Calculated properties

NiSBr (Pmmn) | PBE+D2 (remark: doubtful: it includes the strain energy of another functional's geometry) | formation energy from the elements: -0.43 eV per atom
wurtzite BP (P63mc) | PET-MAD-S 1.6 (machine-learned potential) | formation energy from the elements: -0.48 eV per atom; vs experiment: BP (phase not stated): formation enthalpy = -27.6 kcal/mol, or -0.598 eV/atom (298 K, crystalline, fluorine bomb calorimetry)